We ran RPBE on rescaled r²SCAN geometries on the bound P–vacancy pair, with the vacancy on the Ru site, in tetragonal RuO₂ (space group P4₂/mnm, tetragonal) (remark: not checked against measurements; run without spin, though r2SCAN would give the crystal moments) and found that its log10 of the vacancy-to-host-atom ratio at which half of the phosphorus is trapped at 100 °C is -53.1, its log10 of the vacancy-to-host-atom ratio at which half of the phosphorus is trapped at 400 °C is -29.6 and its log10 of the vacancy-to-host-atom ratio at which half of the phosphorus is trapped at 800 °C is -18.7.